formula  space group  system  theory  surface energy [J/m²]
IrP₂  #14  (010) facet, top layer P, then Ir  r2SCAN  1.88
IrGe  Pnma  (011) surface, ending in Ge over Ir  r2SCAN  1.43